Computed values

When Ti5MoN6 (space group C2/m, No. 12) is calculated with the RPA on the rivals' mixture (on r2SCAN's orbitals), the RPA energy relative to competing phases is 17 meV atom⁻¹.
We ran the RPA on the rivals' mixture (on r2SCAN's orbitals) on ilmenite TiSnO3 and found that its RPA energy relative to competing phases is 25 meV atom⁻¹.
We ran the RPA on the rivals' mixture (on r2SCAN's orbitals) on Sc3GeN2 (space group P63/mmc, No. 194) and found that its RPA energy relative to competing phases is 57 meV atom⁻¹.
When Mo3B2 (space group P4/mbm) is calculated with the RPA on the rivals' mixture (on r2SCAN's orbitals), the RPA energy relative to competing phases is 14 meV atom⁻¹.
When Sr2La2O5 (space group Cmcm) is calculated with the RPA on the rivals' mixture (on r2SCAN's orbitals), the RPA energy relative to competing phases is 70 meV atom⁻¹.
We ran the RPA on the rivals' mixture (on r2SCAN's orbitals) on Mg5CdS6 (space group P31m, No. 157) and found that its RPA energy relative to competing phases is 31 meV atom⁻¹.
We ran the RPA on the rivals' mixture (on r2SCAN's orbitals) on tricopper germanide (Cu3Ge) (space group Pm-3m, No. 221) and found that its RPA energy relative to competing phases is 11 meV atom⁻¹.
We ran the RPA on the rivals' mixture (on r2SCAN's orbitals) on Hf5Si3 (space group P63/mcm, No. 193) and found that its RPA energy relative to competing phases is 34 meV atom⁻¹.
When ErIrP (space group Pnma, No. 62) is calculated with the RPA on the rivals' mixture (on r2SCAN's orbitals), the RPA energy relative to competing phases is 97 meV atom⁻¹.